Benchmark for RaCl2 (Pnma)

Density
- calculated, r²SCAN+rVV10: 5.29 g/cm³
- lab: 4.91 g/cm³
- lab: 4.9 g/cm³ (orthorhombic, 298 K)